1. IrTiO$_4$ (Cmmm), +1.5% uniaxial strain along [001]: DFT-PBEsol N(E) within ~0.2 eV of E$_F$ 0.376 states/eV per atom, E(ε) − E(0) 2.961 meV atom⁻¹
2. Rh$_2$VAs$_{12}$ (C2/c): DFT-PBE largest on-site spin moment 0.000 μB
3. BaK$_2$Si$_4$ (Ima2): DFT-PBE average volume per atom 30.9 Å^3/atom
4. wurtzite AlAs, -3.6% uniaxial strain along [11-20]: RPBE E(ε) − E(0) 10.65 meV atom⁻¹, applied uniaxial stress (σ > 0 for tension) -4.002 GPa
5. Mg$_6$SSe$_5$ (P3m1): PET-OMat-S (machine-learned potential) average volume per atom 26.3 Å^3/atom
6. PtPdGeSi (Pm), +1.5% biaxial strain in the (001) plane: DFT-PBE average volume per atom 16.3 Å^3/atom
7. TiZrSrBaO$_6$ (Pmm2), +4.5% biaxial strain in the (001) plane, other dimensions held: DFT-r2SCAN (remark: doubtful) orientationally averaged effective hole mass (harmonic average) 1.636 m0
8. Nb$_2$KRbO$_6$ (P4/mmm): DFT-PBEsol electron effective mass 0.38 m0
9. trigonal Te (P3221): DFT-PBEsol bulk modulus B$_0$ 36 GPa [experimental value: bulk modulus 23 GPa (298 K)]
10. Ni$_3$PSn$_2$Cl (R3m), +2% uniaxial strain along [11-20]: DFT-PBE mean transverse strain ε$_{trans}$ -0.554 %
11. Sn$_4$Ge$_3$ (C2/m): DFT-PBE average volume per atom 25.5 Å^3/atom
12. FeMnVTi (P4mm), at 5 GPa: DFT-PBEsol (remark: doubtful: the average over energy may be far from the value at the Fermi level itself, and can even change the other way) N(E) within ~0.2 eV of E$_F$ 0.286 states/eV per atom